Crystal & Space group & Case & Theory & Remark & Result & observed \\
\hline
Au$_{4}$NCl & I$\bar{4}$m2, no. 119 & - & LDA & - & cell volume per atom 17.5 Å^3/atom & - \\
rock-salt titanium mononitride & - & -0.75% [111] uniaxial strain & PET-MAD-S 1.6 (machine-learned potential) & - & frequency of the lowest Γ-point optical mode (negative values denote imaginary frequencies) 535.3 cm-1 & - \\
TaPb$_{2}$ScO$_{6}$ & Pmm2, no. 25 & -2% [001] uniaxial strain & r²SCAN & - & theoretical E$_{g}$ 2.94 eV & - \\
MnFeCo2Ni4 & Pmm2 & +3.6% uniaxial strain along [001] & MACE-MPA-0 (machine-learned potential) & - & cell volume per atom 11.5 Å^3/atom & - \\
TiTaCN & P4/mmm, no. 123 & - & r²SCAN & - & theoretical E$_{g}$ 0.00 eV & - \\
V$_{2}$S$_{3}$Se & P3m1, no. 156 & - & LDA & - & net spin moment 0.16 μ_B/atom & - \\
TiHfSi$_{2}$ & Pmc2$_{1}$, no. 26 & -2.4% [100] uniaxial strain & optB88-vdW & - & DOS within ~0.2 eV of E$_{F}$ 0.303 states/eV per atom & - \\
MoW$_{2}$NbS$_{8}$ & P$\bar{6}$m2, no. 187 & - & GFN1-xTB (tight binding) & - & DOS within ~0.4 eV of E$_{F}$ 0.241 states/eV per atom; Voigt–Reuss–Hill shear modulus 27.11 GPa; isotropic Young's modulus in the Voigt–Reuss–Hill (VRH) scheme 70.45 GPa; single-crystal elastic constant C11 167.4 GPa; single-crystal elastic constant C12 40.39 GPa; single-crystal elastic constant C13 14.12 GPa & - \\
monoclinic indium(II) selenide & - & - & PBE+D3(BJ) & - & m$_{e}$* 0.20 mₑ & InSe (phase not stated): electron mass 0.143 m_e \\
hexagonal cesium magnesium trichloride & P6$_{3}$/mmc, no. 194 & - & PET-OMat-S (machine-learned potential) & - & cell volume per atom 30.2 Å^3/atom & - \\
WHfO$_{4}$ & Pc, no. 7 & +0.8% (010) biaxial strain & GGA-PBE & - & a-axis lattice constant 5.103 Å; b lattice parameter 5.032 Å; lattice constant c 5.374 Å; theoretical density 10.50 g/cm³; avg. NN distance r$_{NN}$ 2.062 Å; minimum distance from Hf to its nearest neighbors 2.058 Å & - \\
PbSc2TiO6 & R32 & at 6 GPa & LAK & - & theoretical E$_{g}$ 1.59 eV & - \\
Ni$_{3}$PtGe$_{2}$Si$_{2}$ & Pm, no. 6 & -3% [001] uniaxial strain & GGA-PBE & - & a-axis lattice constant 5.382 Å; b lattice parameter 3.540 Å; lattice constant c 5.744 Å; theoretical density 8.689 g/cm³; avg. NN distance r$_{NN}$ 2.352 Å; minimum distance from Ni to its nearest neighbors 2.320 Å & - \\
PtCrTe$_{4}$ & P2/m, no. 10 & - & r²SCAN & doubtful: it includes the strain energy of another functional's geometry & formation energy per atom -0.39 eV/atom & - \\
BN (boron nitride) & Fmm2, no. 42 & -1.5% (010) biaxial strain & GFN1-xTB (tight binding) & - & frequency of the lowest Γ-point optical mode (negative values denote imaginary frequencies) 614.8 cm-1 & - \\
cubic argentous oxide & - & +0.8% (110) biaxial strain & HSE & - & theoretical lowest direct band-gap energy E$_{dir}$ 1.200 eV & unstrained Ag2O (Pn-3m): band gap 1.2 eV (approximate value) \\